Calculated properties

[r2SCAN+rVV10] SnO2(100) [P42/mnm]/Cs2P3(001) [Fmmm] interface: work of separation = 0.575 J/m^2, shortest interatomic distance across the interface = 2.90 angstrom, interface dipole = 4.58 eV
[r2SCAN+rVV10 with HSE06 band edges] Ga2AsP(100) [P-4m2] [zincblende (110)]/ZrMo2O8(001) [C2/c] heterojunction: VBO (Ga2AsP − ZrMo2O8) = 3.75 eV, CBO (Ga2AsP − ZrMo2O8) = 1.18 eV
[r2SCAN+rVV10] PaIr3(110) [Pm-3m]/Cu2GeSe3(010) [Cc] interface: shortest interatomic distance across the interface = 2.39 angstrom, interface dipole = -0.195 eV
[r2SCAN+rVV10] LaPd3(111) [Pm-3m]/W(111) [Im-3m] interface: work of separation = 3.34 J/m^2, shortest interatomic distance across the interface = 2.60 angstrom, ΔΦ (LaPd3 relative to W) = -0.580 eV
[r2SCAN+rVV10] BaNb2O6(010) [C2221]/K2S(110) [Fm-3m] interface: work of separation = 0.577 J/m^2, shortest interatomic distance across the interface = 2.60 angstrom, interface dipole = 0.738 eV
[r2SCAN+rVV10] NaCl(100) [Fm-3m]/CuGaS2(110) [I-42d] interface, lattice match 2: work of separation = 0.318 J/m^2, shortest interatomic distance across the interface = 2.44 angstrom, interface dipole = -1.35 eV
[r2SCAN with hybrid band edges] amorphous Ta0.8Hf0.2O2.4 on 4H-SiC (remark: a learned potential made the glass; this method failed a lab check: barrier for electrons): CBO (Ta0.8Hf0.2O2.4 − 4H-SiC) = 0.452 eV
[r²SCAN] Sc3InO (Pm-3m): E_form = -1.61 eV atom⁻¹
[r2SCAN+rVV10] Cu(111) on a SrO-terminated SrTiO3(001) substrate: interface distance d_int = 2.69 angstrom
[r2SCAN+rVV10 with HSE06 band edges] LiO(10-10) [P63/mmc]/Sb2Se3(100) [Pnma] heterojunction: VBO (LiO − Sb2Se3) = 0.180 eV, CBO (LiO − Sb2Se3) = 3.20 eV
[r2SCAN+rVV10] Y2Ti2O7(110) [Fd-3m]/InP(110) [F-43m] interface: work of separation = 0.402 J/m^2, shortest interatomic distance across the interface = 1.66 angstrom, interface dipole = -1.62 eV
[HSE06 with spin–orbit coupling] Ga0.875Al0.125Sb/GaSb interface, coherently strained to (001)-oriented GaSb: CBO (GaSb − Ga0.875Al0.125Sb) = -0.0695 eV, VBO (Ga0.875Al0.125Sb − GaSb) = -0.0576 eV, calculated bandgap of Ga0.875Al0.125Sb = 0.716 eV, calculated bandgap of GaSb = 0.589 eV